formula & space group & method & atomic volume [Å³ per atom] \\
\hline
Ag2BiHg & F-43m & revTPSS & 21.6 \\